Calculated properties

1. amorphous InGaZnO4 of low density (4.75 g/cm³), O atom (bonded to 1 In, 1 Ga and 2 Zn; 2.64 Å from the defect) at an O vacancy holding two H (charge 0; as two H on metals; the missing O was bonded to 2 In, 1 Ga and 1 Zn; nearest metals In at 2.0 Å, Ga at 2.3 Å, In at 2.5 Å, Zn at 2.5 Å and Zn at 3.4 Å): LAK on r²SCAN geometries (remark: such values missed their lab check; a learned potential made the glass) ¹⁷O quadrupole coupling C_Q (eQV_zz/h) -2.46 MHz